{"formula": "α-quartz SiO2", "sg": "P3221", "case": "Cu on Si's site, in its lowest form at each charge", "xc": "HSE06", "remark": "not checked against measurements", "relaxation volume (charge -1, Fermi level at the valence band top) [Å³]": 7.8, "relaxation volume (charge -1, Fermi level at the conduction band bottom) [Å³]": -9.0}
{"formula": "F-adsorbed Cu(111) (θ = 9.1 F/nm², initially adsorbate-free surface)", "case": "in-plane supercell area: 0.66 nm2", "xc": "r²SCAN+rVV10", "mean Bader charge (added F bonded to 3 Cu, in an fcc hollow) [e]": -0.68, "mean F-Cu bond length (added F bonded to 3 Cu, in an fcc hollow) [Å]": 2.028}
{"formula": "reaction MoH2(EtCp)2(g) + 2 (CH3)3CNH2(g) → Mo(s) + 2 CH3CN(g) + 9 C2H4(g)", "xc": "RPBE//rev-vdW-DF2", "remark": "this method missed its lab check, putting depositions too far uphill", "electronic reaction energy [eV]": 6.02, "reaction free energy with each gas at 1 bar (200 °C) [eV]": -1.15, "reaction free energy with each gas at 1 bar (300 °C) [eV]": -2.50, "reaction free energy with each gas at 1 bar (400 °C) [eV]": -3.83}
{"formula": "amorphous InGaZnO_x (In/Ga/Zn molar ratio 2/3/1)", "case": "In atom (neighbours O at 2.09, 2.13, 2.14, 2.15 and 2.30 Å; nearest metal Ga at 3.18 Å; 4.09 Å from the defect) at an O vacancy (charge +1; the missing O was bonded to 1 In and 2 Ga; nearest metals Ga at 1.7 Å, In at 2.1 Å, Ga at 2.6 Å, Ga at 2.6 Å and Ga at 3.4 Å)", "xc": "HSE06 on r²SCAN geometries", "remark": "not checked against measurements; a learned potential made the glass; this method's Ga and In couplings were 30 to 70% too small in two measured radicals; the isotropic part lacks core polarization; this form is never the stable one in HSE06", "isotropic ¹¹⁵In hyperfine coupling [MHz]": 27.8, "principal ¹¹⁵In hyperfine value (smallest in size) [MHz]": 27.3, "principal ¹¹⁵In hyperfine value (middle in size) [MHz]": 27.4, "principal ¹¹⁵In hyperfine value (largest in size) [MHz]": 28.6}
{"formula": "AlH2Cl(a) → AlH2(a) + Cl(a) on the Ir(111) facet", "xc": "rev-vdW-DF2", "remark": "this method missed its lab check; the barrier may be far too high, as the path may not begin at the reactant's lowest pose", "energy of the transition state relative to the gas-phase reactant [eV]": -2.80}
{"formula": "InGaZnO4 quenched into the amorphous state at 270 K ps⁻¹", "case": "14 O atoms (those within 4 Å of the defect) at interstitial H (charge -1; as H on metal; nearest metals Ga at 1.8 Å, Zn at 1.8 Å, Zn at 2.0 Å, Ga at 2.7 Å and In at 3.5 Å)", "xc": "r2SCAN", "remark": "not checked against measurements; a learned potential made the glass; usually not the lowest form at this charge; without the cell's charged background, about 0.2 eV higher per unit of positive charge", "mean initial-state O 1s binding-energy shift (relative to the same atoms without the defect) [eV]": -0.13}
{"formula": "Si2N2O", "sg": "Cmc21", "case": "Cu substituting for Si, charge -2, spin 1/2, about C1 symmetry, nucleus: Si with 1 O at 1.57 Å and 3 N at 1.74 to 1.75 Å, 3.02 Å from the atom with the most spin", "xc": "HSE06", "remark": "the isotropic part lacks core polarization", "isotropic ²⁹Si hyperfine coupling a [MHz]": -9.01, "axial ²⁹Si hyperfine coupling b (A∥ = a + 2b) [MHz]": -1.32}
{"formula": "bare TiN(100)", "case": "reaction [C5H7O2]* + Mo(PhEt)2 → [C5H7O2]Mo(PhEt)* + PhEt (Mo(PhEt)2 = bis(ethylbenzene)molybdenum) at a full inhibitor layer of acetylacetone (enol) (bound by Hacac → C5H7O2* + ½ H2; 3.4 per nm²), less one molecule per cell,, 1.78 nm² cell", "xc": "optB88-vdW//r²SCAN+rVV10", "remark": "not checked against measurements; from a constrained structure, not a true saddle; its electronic state is in doubt", "activation barrier (from the adsorbed state) [eV]": 3.02}
{"formula": "AlSb", "sg": "F-43m", "case": "boron replacing aluminum at the intrinsic stacking fault on the (111) plane, net charge 0 e", "xc": "r²SCAN (VASP)", "Bader charge of B (on the site nearest the fault plane) [e]": -0.3, "shortest B-Sb distance (on the site nearest the fault plane) [Å]": 2.375, "displacement of B off its site (on the site nearest the fault plane) [Å]": 0.01, "Bader charge of B (far from the fault) [e]": -0.3, "shortest B-Sb distance (far from the fault) [Å]": 2.372, "displacement of B off its site (far from the fault) [Å]": 0.00}
{"formula": "V_O+2H complex in a-InGaZnO (In:Ga:Zn = 4:2:3)", "xc": "DD-PBE0", "remark": "a learned potential made the glass; not checked against measurements; in r2SCAN it would probably ionise first at some sites; a larger cell would probably lower r2SCAN's barrier at most sites", "standard deviation over sites of the lowest single-hop barrier (charge 0, from two H on metals to H2) [eV]": 0.32}
{"formula": "layered hexagonal (held flat) AlN with Sc on 16.7% of the cation sites", "case": "clamped to the wurtzite phase's (0001) plane at +3% biaxial strain, one quasi-random Al40Sc8N48 cell", "xc": "r²SCAN+rVV10", "effective coordination number of Al": 4.2, "mean bond length of Al [Å]": 1.914, "effective coordination number of Sc": 4.7, "mean bond length of Sc [Å]": 2.067, "effective coordination number of N": 4.2, "mean bond length of N [Å]": 1.934}
{"formula": "O migration (inward) at TaSi2(10-12) (Si termination)", "case": "4.9 at./nm² of adsorbed O (5 per simulation cell), surface-to-subsurface migration of the weakest-bound atom between its most stable sites, final depth up to 2.15 Å, others as surface spectators", "xc": "BEEF-vdW on rescaled rev-vdW-DF2 geometries", "remark": "not checked against measurements; the saddle leads to a state with a displaced host atom", "overall barrier (without zero-point energy) [eV]": 1.58}
{"formula": "Hf0.5Zr0.5O2 (polar orthorhombic Pca2₁) doped with Lu on 6.25% of the cation sublattice and charge-balanced by vacancies on 1.56% of O sites", "case": "zero stress, single Hf15Zr15Lu2O63 SQS, homogeneous polarization switching via Pbcm, O ions crossing the cation planes", "xc": "r2SCAN", "remark": "not checked against measurements", "switching barrier [meV per formula unit]": 162.8, "energy of the reversed state relative to the start, with the dopants left in place [meV per formula unit]": 3.2, "spontaneous polarization (half the charge switched along c) [μC/cm²]": 67.6}
{"formula": "VCoB3", "sg": "Cmcm", "case": "r2SCAN-relaxed structure, c < a < b", "xc": "r2SCAN", "ballistic conductance per area (across the (001) plane) [×10¹⁵ S/m²]": 0.653, "ballistic conductance per area (across the (100) plane) [×10¹⁵ S/m²]": 0.631, "ballistic conductance per area (across the (010) plane) [×10¹⁵ S/m²]": 0.337, "ballistic conductance per area (across the (110) plane) [×10¹⁵ S/m²]": 0.624, "ballistic conductance per area (across the (101) plane) [×10¹⁵ S/m²]": 0.616, "ballistic conductance per area (across the (011) plane) [×10¹⁵ S/m²]": 0.646}
{"formula": "amorphous Al2O3 on amorphous SiO2", "case": "Si atom (bonded to 3 O at 1.64 to 1.73 Å and 1 Al at 2.43 Å; 3.1 Å from the defect's centre; 0.4 Å into the amorphous Al2O3 from the interface) at an O vacancy with added H (charge -1; 1.2 Å into the amorphous Al2O3 from the interface) in a stack", "xc": "PBEsol ΔSCF on HSE06 geometries", "remark": "atoms' shifts narrowly missed their lab check; one small model of the interface; atoms move off their sites; the frozen core made Si's shifts 12% too large in test molecules; includes this model's interface dipole", "core-level Si 2p binding-energy shift (relative to the mean line inside the amorphous SiO2 without the defect) [eV]": -2.45, "initial-state part of the Si 2p shift (relative to the mean line inside the amorphous SiO2 without the defect) [eV]": -1.80, "final-state (screening) part of the Si 2p shift (relative to the mean line inside the amorphous SiO2 without the defect) [eV]": -0.65}
{"formula": "gaseous Si2H3", "case": "name: disilenyl radical", "xc": "PBE0-D3(BJ)//ωB97X-D3(BJ)", "adiabatic ionization energy [eV]": 7.58}